clean silver (111) surface, ordered monolayer of the alkyne C12H5F17 (R-C≡CH → RCC* + ½ H2, R = 1H,1H,2H,2H-perfluorodecyl), packing density 3.47 molecules/nm², 1 per supercell by rev-vdW-DF2 (remark: this kind of calculation missed its lab check; such tilts were far too large) -> tail tilt angle θ from the surface normal 36 °
clean aluminum (111) surface, ordered monolayer of the thiol C11H25NS (R-SH → RS* + ½ H2, R = 11-aminoundecyl), packing density 4.84 molecules/nm², 1 per supercell by rev-vdW-DF2 (remark: this kind of calculation missed its lab check; such tilts were far too large) -> tail tilt angle θ from the surface normal 35 °
bare ($\bar{1}$11) surface of the monoclinic polymorph of ZrO$_{2}$, ordered monolayer of the alcohol C4H10O (R-OH → RO* + H*, R = butyl, H* on a surface anion), packing density 2.25 molecules/nm², 1 per supercell by rev-vdW-DF2 (remark: this kind of calculation missed its lab check; such tilts were far too large) -> tail tilt angle θ from the surface normal 79 °
bare (110) surface of NiAl, ordered monolayer of the phosphonic acid C12H24F3O3P (R-PO(OH)2 → RPO3H* + ½ H2, R = 12,12,12-trifluorododecyl), packing density 4.33 molecules/nm², 1 per supercell by rev-vdW-DF2 (remark: this kind of calculation missed its lab check; such tilts were far too large) -> tail tilt angle θ from the surface normal 37 °